First-principles data

Compound	Symmetry	System	Functional	Result
SrCuIn2Sn	I4mm	-	r2SCAN+rVV10	DOS near EF (about ±0.2 eV) 0.241 states/eV per atom
calcium peroxide	Pna2_1	biaxial ε∥ = -2%, (001) plane	BLYP	atomic volume 13.1 Å3/atom